Calculated properties

| Formula | Theory | Remark | Result |
|---|---|---|---|
| CCCC(C)O adsorbed on Al/Cu-terminated θ-CuAl2(101) | rev-vdW-DF2 | this method missed its lab check | energy of formation from CH$_{4}$(g), H$_{2}$O(g) and H$_{2}$(g) 9.00 eV |
| isolated Cu adatom on Cu(100) with 0.25 ML of Sn substituted into the surface layer | RPBE | not checked against measurements; the adatom is partly embedded, or the surface buckles under it; the added element's arrangement is assumed | E$_{a}$ for exchange with a surface atom 0.308 eV |